Simulation summary

Q: What does GGA-PBE give for SnHfSe2Te2 (P2/m)?
A: The DOS near E_F (about ±0.2 eV) is 0.410 states/eV per atom.

Task: estimate the GGA-PBE result for HgCd5S2Se4 (P3m1).
Answer: compression modulus 47 GPa